crystal & space group & case & experiment & method & remark & result \\
\hline
V$_2$S$_5$ & #65 & pressure: 0.5 GPa & - & LDA & - & net magnetization 0.02 Bohr magnetons per atom \\
SrCaZrPtO$_6$ & #47 & - & - & SCAN & doubtful & electronic density of states near the Fermi level (within about 0.2 eV) 0.136 states/eV per atom \\
Ta$_3$V & #10 & +1.6% biaxial strain parallel to (001), zero out-of-plane strain & - & GGA-PBEsol & - & electronic density of states near the Fermi level (within about 0.2 eV) 1.508 states/eV per atom; strain-induced change in total energy 11.50 meV atom⁻¹; avg. in-plane stress (+ = tension) 6.585 GPa \\
GeInSbTe$_4$ & - & two-dimensional structure & - & r²SCAN & doubtful: it includes the strain energy of another functional's geometry & formation energy -0.16 eV per atom \\
Sr$_2$BiH & #123 & - & - & PET-MAD-S 1.6 (machine-learned potential) & without LO-TO splitting & ω$_{max}$(Γ) 708 cm⁻¹ \\
InGaAl2Sb4 & P-4m2 & - & - & PET-OMAD-S+D3(BJ) (machine-learned potential) & - & formation energy -0.02 eV per atom \\
Ni$_2$GeSi & #25 & +3% axial strain in the [100] direction & - & GGA-PBE & - & electronic density of states near the Fermi level (within about 0.4 eV) 0.296 states/eV per atom \\
AuAg$_2$CuIn$_{12}$ & #25 & pressure: 2 GPa & - & GGA-PBEsol & - & mean atomic volume 23.0 Å^3/atom \\
Ca2CdGe & Fmmm & - & - & vdW-DF-cx & - & electronic density of states near the Fermi level (within about 0.4 eV) 0.396 states/eV per atom \\
berlinite (AlPO$_4$) & - & -0.8% (11$\bar{2}$0) biaxial strain & unstrained AlPO4 (phase not stated): optical gap = 8.1 eV & GGA-PBE & - & calculated E$_g$ 5.63 eV \\
NiAg & #123 & - & - & EAM (force field) & - & elastic constant C$_{44}$ 58.60 GPa; Hill-averaged Poisson ratio 0.366; speed of sound (longitudinal, polycrystalline) 4.316 km/s; transverse wave speed c$_T$ in a polycrystalline solid 1.987 km/s; Debye temperature from elastic constants 273.0 K \\
Cr$_3$Fe$_3$Ir$_2$ & #187 & - & - & SevenNet-l3i5 (machine-learned potential) & - & lowest q = 0 optical phonon frequency ν$_{opt}$ (minus sign if imaginary) 44.44 cm⁻¹ \\
CsKSnCl$_6$ & #131 & - & - & GGA-PBEsol & - & relative energy E$_{rel}$ (reference: F$\bar{4}$3m ordering) -1.044 meV atom⁻¹ \\
In$_3$GaSb$_4$ & #8 & - & - & MACE-MPA-0 (machine-learned potential) & - & modulus of rigidity (Hill average) 19.77 GPa; modulus of elasticity (Hill average) 51.26 GPa; Hill-averaged Poisson ratio 0.297; Vickers hardness (empirical model) 2.985 GPa; speed of sound (longitudinal, polycrystalline) 3.548 km/s; transverse wave speed c$_T$ in a polycrystalline solid 1.907 km/s \\
Pb$_5$C$_4$Ge & #156 & - & - & rev-vdW-DF2 & - & electronic density of states near the Fermi level (within about 0.2 eV) 0.221 states/eV per atom \\
BaSrTi2O6 & P4mm & - & - & PET-MAD-S 1.6+D3(BJ) (machine-learned potential) & - & mean atomic volume 12.3 Å^3/atom \\